{"compound": "C1 La6 Sb2", "space_group": "Fm-3m", "method": "PBEsol", "remark": "without LO-TO splitting", "highest phonon wavenumber at q = 0 (without LO–TO splitting) [cm⁻¹]": 340}
{"compound": "SnGe2Te6", "space_group": "C2/c", "method": "PET-OMat-S (machine-learned potential)", "remark": "without LO-TO splitting", "highest phonon wavenumber at q = 0 (without LO–TO splitting) [cm⁻¹]": 206}
{"compound": "Al1 Ca1 Ni1", "space_group": "Pbcm", "method": "PBEsol", "remark": "without LO-TO splitting", "highest phonon wavenumber at q = 0 (without LO–TO splitting) [cm⁻¹]": 390}
{"compound": "As1 Ba1 Ge1", "space_group": "P-6m2", "method": "MACE-MPA-0 (machine-learned potential)", "remark": "without LO-TO splitting", "highest phonon wavenumber at q = 0 (without LO–TO splitting) [cm⁻¹]": 136}
{"compound": "Au4Ag3", "space_group": "Immm", "method": "PET-OMAD-S (machine-learned potential)", "remark": "without LO-TO splitting", "highest phonon wavenumber at q = 0 (without LO–TO splitting) [cm⁻¹]": 152}
{"compound": "P1 Pd3 Pt1", "space_group": "C2/m", "method": "PBEsol", "remark": "without LO-TO splitting", "highest phonon wavenumber at q = 0 (without LO–TO splitting) [cm⁻¹]": 344}
{"compound": "Mn4FePtNi4", "space_group": "P4mm", "method": "PBEsol", "remark": "without LO-TO splitting", "highest phonon wavenumber at q = 0 (without LO–TO splitting) [cm⁻¹]": 291}
{"compound": "Ge1 Ni1 Ta2", "space_group": "P21/m", "method": "PET-OMat-S (machine-learned potential)", "remark": "without LO-TO splitting", "highest phonon wavenumber at q = 0 (without LO–TO splitting) [cm⁻¹]": 293}
{"compound": "Au1 Cu8 Ni2", "space_group": "C2/m", "method": "PBEsol", "remark": "without LO-TO splitting", "highest phonon wavenumber at q = 0 (without LO–TO splitting) [cm⁻¹]": 252}
{"compound": "Bi2 Pt1 Se1", "space_group": "R-3m", "method": "PBEsol", "remark": "without LO-TO splitting", "highest phonon wavenumber at q = 0 (without LO–TO splitting) [cm⁻¹]": 135}
{"compound": "Al6 Co1 Ga2", "space_group": "Immm", "method": "PBEsol", "remark": "without LO-TO splitting", "highest phonon wavenumber at q = 0 (without LO–TO splitting) [cm⁻¹]": 346}
{"compound": "Ge2 Mg1 Pd1 Sr1", "space_group": "I-4m2", "method": "PBEsol", "remark": "without LO-TO splitting", "highest phonon wavenumber at q = 0 (without LO–TO splitting) [cm⁻¹]": 281}
{"compound": "Mo3 Si4 Zr2", "space_group": "P21/c", "method": "PBEsol", "remark": "without LO-TO splitting", "highest phonon wavenumber at q = 0 (without LO–TO splitting) [cm⁻¹]": 439}
{"compound": "TaNb9", "space_group": "P4/mmm", "method": "MACE-MPA-0 (machine-learned potential)", "remark": "without LO-TO splitting", "highest phonon wavenumber at q = 0 (without LO–TO splitting) [cm⁻¹]": 212}
{"compound": "Pd8AuSn2", "space_group": "Immm", "method": "PBEsol", "remark": "without LO-TO splitting", "highest phonon wavenumber at q = 0 (without LO–TO splitting) [cm⁻¹]": 209}
{"compound": "La3 Pd1 Zn1", "space_group": "C2/m", "method": "PBEsol", "remark": "without LO-TO splitting", "highest phonon wavenumber at q = 0 (without LO–TO splitting) [cm⁻¹]": 205}
{"compound": "N4 Ta1 W3", "space_group": "P-6m2", "method": "PET-OMat-S (machine-learned potential)", "remark": "without LO-TO splitting", "highest phonon wavenumber at q = 0 (without LO–TO splitting) [cm⁻¹]": 471}
{"compound": "Ni7 Ti5", "space_group": "P-3m1", "method": "PET-OMat-S (machine-learned potential)", "remark": "without LO-TO splitting", "highest phonon wavenumber at q = 0 (without LO–TO splitting) [cm⁻¹]": 378}
{"compound": "ordered Hf2In0.5Ga0.5N", "space_group": "P-6m2", "method": "PET-MAD-S 1.6 (machine-learned potential)", "remark": "without LO-TO splitting", "highest phonon wavenumber at q = 0 (without LO–TO splitting) [cm⁻¹]": 526}
{"compound": "Cl4 Cs2 O2 Ru1", "space_group": "I4/mmm", "method": "PBEsol", "remark": "without LO-TO splitting", "highest phonon wavenumber at q = 0 (without LO–TO splitting) [cm⁻¹]": 894}
{"compound": "Au1 In1 Zr1", "space_group": "P63mc", "method": "PBEsol", "remark": "without LO-TO splitting", "highest phonon wavenumber at q = 0 (without LO–TO splitting) [cm⁻¹]": 189}
{"compound": "Mo8 Ta3 W1", "space_group": "Immm", "method": "PET-OMat-S (machine-learned potential)", "remark": "without LO-TO splitting", "highest phonon wavenumber at q = 0 (without LO–TO splitting) [cm⁻¹]": 267}
{"compound": "Sn2AsTe", "space_group": "R-3m", "method": "PBEsol", "remark": "without LO-TO splitting", "highest phonon wavenumber at q = 0 (without LO–TO splitting) [cm⁻¹]": 136}
{"compound": "Pt2NiAg", "space_group": "R-3m", "method": "PET-OMat-S (machine-learned potential)", "remark": "without LO-TO splitting", "highest phonon wavenumber at q = 0 (without LO–TO splitting) [cm⁻¹]": 238}
{"compound": "Ag2 Au3 In1", "space_group": "P2/m", "method": "PET-OMAD-S (machine-learned potential)", "remark": "doubtful; without LO-TO splitting", "highest phonon wavenumber at q = 0 (without LO–TO splitting) [cm⁻¹]": 150}
{"compound": "Fe2 Ni3 Pt4", "space_group": "C2/m", "method": "PET-OMat-S (machine-learned potential)", "remark": "without LO-TO splitting", "highest phonon wavenumber at q = 0 (without LO–TO splitting) [cm⁻¹]": 252}
{"compound": "Co4 Ni1 Pd1", "space_group": "P-6m2", "method": "PET-OMat-S (machine-learned potential)", "remark": "without LO-TO splitting", "highest phonon wavenumber at q = 0 (without LO–TO splitting) [cm⁻¹]": 293}
{"compound": "Co5 Ni1 Rh1", "space_group": "R3m", "method": "PET-OMat-S (machine-learned potential)", "remark": "without LO-TO splitting", "highest phonon wavenumber at q = 0 (without LO–TO splitting) [cm⁻¹]": 271}
{"compound": "Fe1 Mn2 V3", "space_group": "P4/mmm", "method": "PET-OMat-S (machine-learned potential)", "remark": "without LO-TO splitting", "highest phonon wavenumber at q = 0 (without LO–TO splitting) [cm⁻¹]": 339}
{"compound": "Ga2 Te5", "space_group": "C2/m", "method": "rVV10", "remark": "without LO-TO splitting", "highest phonon wavenumber at q = 0 (without LO–TO splitting) [cm⁻¹]": 226}
{"compound": "ordered ScTe0.5Se0.5", "space_group": "P-6m2", "method": "PBEsol", "remark": "without LO-TO splitting", "highest phonon wavenumber at q = 0 (without LO–TO splitting) [cm⁻¹]": 253}
{"compound": "Cu2 La1 O4 Y1", "space_group": "P-3m1", "method": "PBEsol", "remark": "without LO-TO splitting", "highest phonon wavenumber at q = 0 (without LO–TO splitting) [cm⁻¹]": 717}